{"compound": "Lu2ScAlO6", "space_group": "#87", "method": "r²SCAN+rVV10", "remark": "doubtful: it includes the strain energy of another functional's geometry", "energy of formation [eV per atom]": -3.65}
{"compound": "NaLaBiI", "space_group": "P4/mmm", "method": "PBE", "energy of formation [eV per atom]": -1.09}
{"compound": "SnCSi2O8", "space_group": "#156", "method": "PBEsol", "energy of formation [eV per atom]": -1.88}
{"compound": "ordered In0.5Al0.5P0.75As0.25", "space_group": "#160", "method": "SevenNet-0 (machine-learned potential)", "energy of formation [eV per atom]": -0.39}
{"compound": "PtCu", "space_group": "#5", "method": "PBEsol", "energy of formation [eV per atom]": -0.10}
{"compound": "Mn2PI", "space_group": "#166", "method": "r2SCAN", "remark": "not the ground state; doubtful: it includes the strain energy of another functional's geometry", "energy of formation [eV per atom]": -0.21}
{"compound": "Cd2SbCl", "space_group": "#156", "method": "PBE", "energy of formation [eV per atom]": -0.34}
{"compound": "Pb2CaMoO6", "space_group": "Fm-3m", "method": "r2SCAN", "energy of formation [eV per atom]": -2.04}
{"compound": "CuIn", "space_group": "#123", "method": "SevenNet-0 (machine-learned potential)", "energy of formation [eV per atom]": 0.11}
{"compound": "YSc2Ga2N5", "space_group": "#160", "method": "MACE-MPA-0 (machine-learned potential)", "energy of formation [eV per atom]": -1.07}
{"compound": "cobalt monogermanide", "space_group": "#216", "method": "LDA", "energy of formation [eV per atom]": 0.47}
{"compound": "Mg10TlAl", "space_group": "#5", "method": "r2SCAN", "energy of formation [eV per atom]": 0.00}
{"compound": "W2Cr5N7", "space_group": "#187", "method": "LDA", "remark": "doubtful: it includes the strain energy of another functional's geometry", "energy of formation [eV per atom]": -0.78}
{"compound": "SrCaFeTaO6", "space_group": "#216", "method": "SCAN", "remark": "doubtful: it includes the strain energy of another functional's geometry", "energy of formation [eV per atom]": -2.93}
{"compound": "LiInSe2", "space_group": "P3m1", "method": "PBE+D3(BJ)", "energy of formation [eV per atom]": -0.79}
{"compound": "InCuO", "space_group": "#67", "method": "PBE", "energy of formation [eV per atom]": -0.47}
{"compound": "Pb2SnSe2Te", "space_group": "#44", "method": "PET-OMat-S (machine-learned potential)", "energy of formation [eV per atom]": -0.46}
{"compound": "Mn3PtAu2Sb3", "space_group": "#156", "method": "r2SCAN", "remark": "doubtful: it includes the strain energy of another functional's geometry", "energy of formation [eV per atom]": -0.35}
{"compound": "ordered Al0.5Ga1.5O3", "space_group": "#146", "method": "PBE", "energy of formation [eV per atom]": -2.09}
{"compound": "BaMgTi2O6", "space_group": "#25", "method": "MACE-MPA-0+D3(BJ) (machine-learned potential)", "energy of formation [eV per atom]": -3.11}
{"compound": "Er2Mn2Ga3", "space_group": "#62", "method": "PBE", "energy of formation [eV per atom]": -0.32}
{"compound": "La2PtO4", "space_group": "#139", "method": "PBEsol", "energy of formation [eV per atom]": -2.29}
{"compound": "Al4N3F3", "space_group": "#5", "method": "SevenNet-0 (machine-learned potential)", "energy of formation [eV per atom]": -1.97}
{"compound": "Heusler Ni2CuSn", "method": "PBE", "remark": "doubtful: it includes the strain energy of another functional's geometry", "energy of formation [eV per atom]": -0.12}
{"compound": "ScNbGe2F6", "space_group": "#38", "method": "r²SCAN+rVV10", "energy of formation [eV per atom]": -2.39}
{"compound": "Eu5Sn2P6", "space_group": "Pbam", "method": "PBE+U", "energy of formation [eV per atom]": -0.88}
{"compound": "Li2AuGe", "space_group": "#216", "method": "PBE+D3(BJ)", "energy of formation [eV per atom]": -0.56}
{"compound": "ordered Cd0.75Hg0.25S0.75Se0.25", "space_group": "#156", "method": "SevenNet-0 (machine-learned potential)", "energy of formation [eV per atom]": -0.52}
{"compound": "Sn2NF4I", "space_group": "#47", "method": "PET-MAD-S 1.6 (machine-learned potential)", "energy of formation [eV per atom]": -1.08}
{"compound": "CoPtCu2", "space_group": "#65", "method": "LDA", "remark": "doubtful: it includes the strain energy of another functional's geometry", "energy of formation [eV per atom]": 0.16}
{"compound": "Sr4Ni6MoO16", "space_group": "Fmm2", "method": "PBE+U", "energy of formation [eV per atom]": -1.77}
{"compound": "In3P2As", "space_group": "#44", "method": "PBEsol", "remark": "doubtful: it includes the strain energy of another functional's geometry", "energy of formation [eV per atom]": -0.20}